DFT results

NbAl₃ (I4/mmm, No. 139), Clᵢ, a further low-energy defect structure, host Al shifted out of lattice positions, 5 Al and 1 Nb around the Cl atom, which lies 1.43 Å from the closest ideal Al site by RPBE on rescaled r²SCAN geometries (remark: not checked against measurements) => relative energy (above r2SCAN's most stable site, which has Cl next to 5 Al and 1 Nb; without zero-point energy) 0.02 eV
Ni2Si (Pnma), interstitial Ar, another low site, Ar takes a site of Si and pushes that atom out, Ar next to 10 Ni and 1 Si, host Si/Ni displaced off the lattice sites, 0.21 Å from the nearest ideal Si site by PBEsol on rescaled r²SCAN geometries (remark: not checked against measurements; the whole cell distorts with the interstitial, so it may depend much on the cell's size; the small cell strains the interstitial, raising its energy) => relative energy (above r2SCAN's most stable site, which has Ar next to 9 Ni and 1 Si, host Si/Ni displaced off the lattice sites; without zero-point energy) -0.10 eV